First-principles data

Task: estimate the DFT (r2SCAN) result for polar orthorhombic (Pca21) Hf0.5Zr0.5O2 with Mg on 3.12% of the cation sites and compensating vacancies on 1.56% of the O sites ((111) film at -1% biaxial strain, one quasi-random Zr16Hf15MgO63 cell, uniform polarization reversal with the polar and spacer layers swapping roles) (remark: not checked against measurements).
Answer: switching barrier 54.2 meV per formula unit, energy of the reversed state relative to the start, with the dopants left in place 21.1 meV per formula unit and spontaneous polarization (half the charge switched along c) 50.0 μC/cm²

Q: What does r2SCAN+rVV10 give for wurtzite Al0.67Sc0.33N with 8.33% La on the cation sublattice ((0001) film at -3% biaxial strain, one quasi-random Al28Sc16La4N48 cell, lowest unconstrained path found for polarization reversal in 48 formula units) (remark: not checked against measurements)?
A: The switching barrier is 54.7 meV per formula unit.

Task: estimate the DFT (r2SCAN) result for hexagonal wurtzite Al0.67Sc0.33N having Be on 6.25% of its cation sites and compensating vacancies on 2.08% of its N sites (stress-free, one quasi-random Al29Sc16Be3N47 cell, lowest unconstrained path found for polarization reversal in 48 formula units) (remark: not checked against measurements).
Answer: switching barrier 52.4 meV per formula unit

Q: What does HSE06 on r2SCAN+rVV10 geometries give for polar orthorhombic (Pca21) ZrO2 with Ti on 6.25% of the cation sites ((001) film at -1% biaxial strain, one quasi-random Zr30Ti2O64 cell, uniform polarization reversal with oxygen crossing the cation planes, through Pbcm) (remark: not checked against measurements)?
A: The switching barrier is 143.8 meV per formula unit.

Task: estimate the DFT (LDA) result for polar orthorhombic (Pca21) ZrO2 with Mg on 3.12% of the cation sites and compensating vacancies on 1.56% of the O sites ((001) film at -1% biaxial strain, one quasi-random Zr31MgO63 cell, lowest unconstrained path found for polarization reversal in 32 formula units) (remark: not checked against measurements; the path passes a structure below both polar states).
Answer: switching barrier 30.1 meV per formula unit

Task: estimate the DFT (r2SCAN) result for wurtzite GaN ((0001) film at -3% biaxial strain, lowest unconstrained path found for polarization reversal in 48 formula units) (remark: not checked against measurements).
Answer: switching barrier 140.0 meV per formula unit

Task: estimate the DFT (LDA) result for polar orthorhombic (Pca21) Hf0.5Zr0.5O2 with Sc on 12.5% of the cation sites and Ta on 12.5% of the cation sites (stress-free, one quasi-random Hf12Zr12Sc4Ta4O64 cell, uniform polarization reversal with the polar and spacer layers swapping roles) (remark: not checked against measurements; another path to the same state is lower).
Answer: switching barrier 121.1 meV per formula unit

Task: estimate the DFT (PBEsol) result for wurtzite Al0.75Sc0.25N with 2.08% In on the cation sublattice (stress-free, one quasi-random Al35Sc12InN48 cell, uniform polarization reversal through the layered hexagonal structure) (remark: not checked against measurements).
Answer: switching barrier 96.0 meV per formula unit, energy of the reversed state relative to the start, with the dopants left in place 6.2 meV per formula unit and spontaneous polarization (half the charge switched along c) 116.5 μC/cm²